| crystal | system | theory | remark | activation barrier for polarization switching [meV per 4-atom cell] |
|---|---|---|---|---|
| SnS-type single-layer PbSnSSe (top sublayer Sn + S, bottom sublayer Pb + Se) | coherent reversal path at constant lattice | r2SCAN meta-GGA | not checked against measurements | 87.42 |